{"compound": "NbIr", "space_group": "P4/mmm", "system": "Ni substituting for Ir, 1 in 16", "method": "HSEsol", "density of states within about 0.4 eV of the Fermi level [states/eV per atom]": 0.613}
{"compound": "In2RuY6", "space_group": "P31m, #157", "system": "Ge atom occupying an In lattice site, sublattice concentration 1/6", "method": "TM", "density of states within about 0.4 eV of the Fermi level [states/eV per atom]": 1.058}